Q: What does r2SCAN give for Mn1 Pd2 Ti1 (space group I4/mmm, #139)?
A: The E_form is -0.53 eV atom⁻¹.

Q: What does r2SCAN give for defect pyrochlore CsTaTeO6 (space group Imma, #74)?
A: The G is 96 GPa and the elastic modulus is 233 GPa.

Task: estimate the r2SCAN result for RbBiF6 (rubidium hexafluorobismuthate) (space group R-3, #148).
Answer: F2 release energy 2.75 eV per molecule and mass loss as F2 in the first decomposition step 9.3 %

Task: estimate the HSE06 result for Ag1 Na1 P2 S6 (space group P1, #1).
Answer: calculated smallest direct band-gap energy Eg,dir 3.39 eV, D_calc 2.69 g/cm3 and energy relative to competing phases 20 meV atom⁻¹